Computed values

formula  symmetry  method  remark  formation energy per atom [eV/atom]
CoNiCu  P4mm  r²SCAN  -  0.1
Sc2ZrPd3  P4/mmm, #123  PET-OMAD-S (machine-learned potential)  -  -0.8
ordered ZnSe0.5Te0.5  I-42d, #122  HSE  -  -0.7
ordered Sn0.5Ge0.5Se0.5Te0.5  R3m, #160  SevenNet-l3i5 (machine-learned potential)  -  -0.3
LaPdAs  P63/mmc, #194  GGA-PBEsol  -  -1.3
PdAu4  I4/m, #87  rMS-RPBEl  doubtful: it includes the strain energy of another functional's geometry  -0.1
LuLi3Ag2  C2/m, #12  AM05  doubtful: it includes the strain energy of another functional's geometry  0.0
CaPtGeSi2  I4mm, #107  HSE  doubtful: it includes the strain energy of another functional's geometry  -0.6
Zr3Ti3Sn2Pb  P-62m, #189  PET-OMat-S (machine-learned potential)  -  -0.3
Ti2PtAgAl2  P-6m2, #187  GGA-PBEsol  -  -0.6
Zn2HgS3  Cmc21, #36  r²SCAN  -  -0.7
Cu2HPS4  P1, #1  GGA-PBEsol  -  -0.3
TaMoN  R3m, #160  BEEF-vdW  doubtful: it includes the strain energy of another functional's geometry  -0.4
Ca2ZnO3  Immm, #71  HSE  -  -2.4
RbGaBr6  P1, #1  GGA-PBEsol  -  -1.1
TiAl2  I41/amd  LDA  doubtful: it includes the strain energy of another functional's geometry  -0.5
ordered BaMg0.25Zn0.75Ge  Imm2, #44  HSE  doubtful: it includes the strain energy of another functional's geometry  -0.5
ScBiSb2S6  Cm, #8  r²SCAN  doubtful: it includes the strain energy of another functional's geometry  -0.7
Mg2Pd3Sn  P-3m1, #164  PET-OMat-S (machine-learned potential)  -  -0.7
Ba2PdS  Imma, #74  HSE  -  -1.4
Mg2InBi  Pmmn, #59  SOGGA  -  -0.1
CaLa2ThN4  I4/mmm, #139  r²SCAN  -  -1.6
TaNb2Co9  R-3m, #166  HSE  doubtful: it includes the strain energy of another functional's geometry  0.3
ScAg8Zn2  C2/m, #12  PET-OMAD-S (machine-learned potential)  -  -0.1